Simulation summary

## Fe4 Ga4 Y3 [I-43m]
HSE12 results
density of states N(E) averaged over approximately EF ± 0.4 eV: 0.455 states/eV per atom
spin polarisation in the vicinity of the Fermi level: -30.48 %
maximum local spin moment: 2.957 μ_B

## Co3 Pt5 [P4/mmm], Pd substituting for Pt (site 3 of 3), 20% Pd doping
HSE12s results
density of states N(E) averaged over approximately EF ± 0.4 eV: 0.309 states/eV per atom
spin polarisation in the vicinity of the Fermi level: -14.29 %
net spin magnetization integrated over the cell: 8.483 μ_B
maximum local spin moment: 2.640 μ_B

## Mo1 S4 Ti1 [P-6m2]
GFN1-xTB (tight binding) results
remark: doubtful: it relaxed to a cell whose proportions differ from the given one's by over 8%
density of states N(E) averaged over approximately EF ± 0.4 eV: 0.520 states/eV per atom

## Cr1 Ta5 [Cmmm], neutral vacancy on the Ta sublattice (site 3 of 3), calculated in a cell of 24 atoms
HISS results
density of states N(E) averaged over approximately EF ± 0.4 eV: 0.848 states/eV per atom

## YRh4Ge2 [P42/mnm], Cu substituting for Rh, 1 in 16
DFT-HSE06 results
density of states N(E) averaged over approximately EF ± 0.4 eV: 0.447 states/eV per atom

## Al5 Cu7 Zr1 [C2], neutral vacancy on the Al sublattice (next to 6 Al, 7 Cu and 1 Zr), calculated in a cell of 26 atoms
DFT-HSE06 results
density of states N(E) averaged over approximately EF ± 0.4 eV: 0.297 states/eV per atom

## Br2 I1 V1 [Cmcm], Se substituting for Br, 1/16 substitution
DFT (LDA) results
density of states N(E) averaged over approximately EF ± 0.4 eV: 0.661 states/eV per atom
spin polarisation in the vicinity of the Fermi level: 84.27 %
net spin magnetization integrated over the cell: 14.97 μ_B
maximum local spin moment: 2.062 μ_B

## B1 Co2 Fe1 [Pna21]
SCAN+rVV10 results
density of states N(E) averaged over approximately EF ± 0.4 eV: 0.699 states/eV per atom
spin polarisation in the vicinity of the Fermi level: -59.18 %
maximum local spin moment: 2.573 μ_B

## N3 Nb2 Zr1 [P-6m2], neutral vacancy on the N sublattice (site 1 of 3), calculated in a cell of 48 atoms
HSE12s results
density of states N(E) averaged over approximately EF ± 0.4 eV: 0.272 states/eV per atom

## PdAu2In3Sn [P-1]
DFT-r2SCAN results
density of states N(E) averaged over approximately EF ± 0.4 eV: 0.334 states/eV per atom

## Hf2RhAu3 [P4mm], Mn substituting for Hf (next to 6 Au and 4 Rh), 1 in 8
DFT-PBEsol results
density of states N(E) averaged over approximately EF ± 0.4 eV: 0.495 states/eV per atom
spin polarisation in the vicinity of the Fermi level: 8.29 %
net spin magnetization integrated over the cell: 4.135 μ_B
maximum local spin moment: 3.850 μ_B

## Pt2In3 [P-3m1], Pd substituting for Pt, 1 in 18
HISS results
density of states N(E) averaged over approximately EF ± 0.4 eV: 0.185 states/eV per atom

## Al1 Ga1 Ni3 Zn2 [C2/m]
vdW-DF3-opt1 results
density of states N(E) averaged over approximately EF ± 0.4 eV: 0.472 states/eV per atom

## In3GaS4Te2 [Cm], Cl substituting for S (site 4 of 4), 1 in 12
DFT-r2SCAN results
density of states N(E) averaged over approximately EF ± 0.4 eV: 0.102 states/eV per atom

## HfPt3S3Se5 [Cm], neutral Se vacancy (site 2 of 5), 24-atom cell
rVV10 results
remark: doubtful: it relaxed to a cell whose proportions differ from the given one's by over 8%
density of states N(E) averaged over approximately EF ± 0.4 eV: 0.273 states/eV per atom

## Mo2 Re1 S8 W1 [Cm]
r²SCAN+D3(BJ) results
density of states N(E) averaged over approximately EF ± 0.4 eV: 0.423 states/eV per atom